Simulation summary

Cs₂UI₄Cl₂ in #12 / r2SCAN+U / VBM-referenced center of mass of the occupied I 5p partial DOS -1.30 eV / Cl 3p PDOS per atom integrated over occupied states 5.4 / VBM-referenced center of mass of the occupied Cl 3p partial DOS -2.74 eV
CsLiSbCl₆ in #149 / r2SCAN+rVV10 / VBM-referenced center of mass of the occupied Cl 3p partial DOS -2.73 eV
BaPuCl6 in R-3 / r2SCAN+U / VBM-referenced center of mass of the occupied Cl 3p partial DOS -1.28 eV
Fr₂KLuCl₆ in #225 / r2SCAN+rVV10 / VBM-referenced center of mass of the occupied Cl 3p partial DOS -0.89 eV
Tl₂CoMnCl₆ in #2 / r2SCAN+U / VBM-referenced center of mass of the occupied Mn 3d partial DOS -2.53 eV / Cl 3p PDOS per atom integrated over occupied states 5.6 / VBM-referenced center of mass of the occupied Cl 3p partial DOS -1.81 eV
KTaBr₃Cl₃ in #160 / r2SCAN+rVV10 / VBM-referenced center of mass of the occupied Cl 3p partial DOS -2.45 eV
NaAgPbBr₄ in #74 / r2SCAN+rVV10 / VBM-referenced center of mass of the occupied Br 4p partial DOS -1.98 eV
GaTiSnCl₆ in #5 / r2SCAN+U+rVV10 / VBM-referenced center of mass of the occupied Sn 5s partial DOS -5.15 eV / Sn 5p PDOS per atom integrated over occupied states 1.3 / Cl 3p PDOS per atom integrated over occupied states 5.4 / VBM-referenced center of mass of the occupied Cl 3p partial DOS -3.40 eV
Na2CeCuCl8 in P-1 / r2SCAN+U+rVV10 / VBM-referenced center of mass of the occupied Cl 3p partial DOS -1.61 eV
AgMoBrCl6 in P1 / r2SCAN+rVV10 / VBM-referenced center of mass of the occupied Cl 3p partial DOS -3.02 eV
CsLu₂CuS₄ in #63 / r2SCAN / VBM-referenced center of mass of the occupied Cu 3d partial DOS -1.86 eV / S 3p PDOS per atom integrated over occupied states 4.9 / VBM-referenced center of mass of the occupied S 3p partial DOS -3.13 eV
Cs₂HfSeS₂ in #63 / r2SCAN+rVV10 / VBM-referenced center of mass of the occupied S 3p partial DOS -1.88 eV
PuTiBr₆ in #12 / r2SCAN+U+rVV10 / VBM-referenced center of mass of the occupied Br 4p partial DOS -2.94 eV
Ac₂ScInS₆ in #14 / r2SCAN / VBM-referenced center of mass of the occupied Ac 5f partial DOS -3.00 eV / S 3p PDOS per atom integrated over occupied states 4.7 / VBM-referenced center of mass of the occupied S 3p partial DOS -1.74 eV
MgCrSnCl₆ in #9 / r2SCAN+U+rVV10 / VBM-referenced center of mass of the occupied Cl 3p partial DOS -3.84 eV
ZnInAsTe in #160 / r2SCAN+rVV10 / VBM-referenced center of mass of the occupied Te 5p partial DOS -2.59 eV
KHg₂AlSe₄ in #23 / r2SCAN+rVV10 / VBM-referenced center of mass of the occupied Se 4p partial DOS -1.77 eV
Tl₃ScSb₂Te₆ in #12 / r2SCAN+rVV10 / VBM-referenced center of mass of the occupied Sb 5s partial DOS -8.97 eV / Sb 5p PDOS per atom integrated over occupied states 2.7 / Te 5s PDOS per atom integrated over occupied states 1.8 / VBM-referenced center of mass of the occupied Te 5s partial DOS -11.18 eV / Te 5p PDOS per atom integrated over occupied states 4.4 / VBM-referenced center of mass of the occupied Te 5p partial DOS -2.59 eV
PbHSe in #14 / r2SCAN+rVV10 / VBM-referenced center of mass of the occupied Se 4p partial DOS -1.93 eV
K3Pu2TiS6 in C2/m / r2SCAN / VBM-referenced center of mass of the occupied Ti 3d partial DOS -2.35 eV / S 3p PDOS per atom integrated over occupied states 4.8 / VBM-referenced center of mass of the occupied S 3p partial DOS -3.10 eV
TlScP2S7 in C2 / r2SCAN+rVV10 / VBM-referenced center of mass of the occupied S 3p partial DOS -2.34 eV
K₂MgHfTe₄ in #10 / r2SCAN+rVV10 / VBM-referenced center of mass of the occupied Te 5p partial DOS -2.07 eV
Ba₂GeS₅ in #8 / r2SCAN+rVV10 / VBM-referenced center of mass of the occupied S 3p partial DOS -2.49 eV
BaLaCuSe₃ in #63 / r2SCAN+rVV10 / VBM-referenced center of mass of the occupied Cu 3d partial DOS -1.57 eV / Se 4p PDOS per atom integrated over occupied states 5.0 / VBM-referenced center of mass of the occupied Se 4p partial DOS -2.30 eV